{"compound": "a-SiO2 surface with an areal OH density of 4.1 × 10¹⁴ cm⁻²", "system": "reaction O-H* + O-InCl2* → (O)2InCl* + HCl (later ligand exchange; following O-H* + InCl3 → O-InCl2* + HCl; the grafted In is bonded to one O and one OH of the surface), 1.45 nm² cell", "method": "RPBE//r²SCAN+rVV10", "remark": "r2SCAN+rVV10 missed its lab check on barriers; may be largely strain; one patch of a glass that a learned potential made; the saddle may be that of another motion", "activation energy [eV]": 1.51, "reverse activation barrier Ea,r with respect to the adsorbed products [eV]": 0.08, "overall ΔE‡ including the desorption step (greatest rise from any state to any that follows it) [eV]": 1.51}